DFT results

## ZrSnS4 (zirconium tin sulfide) (P2/m), P_S center (next to 1 Sn and 2 Zr), 1 in every 16 substituted
PBE+D3(BJ) results
doped-site bond distance d_avg, averaged over the 3 nearest neighbours: 2.474 Å
per-atom volume change ΔV/V0: -0.070 %

## As, P_As center in a sheet, 1 in every 32 substituted
PBEsol results
doped-site bond distance d_avg, averaged over the 3 nearest neighbours: 2.369 Å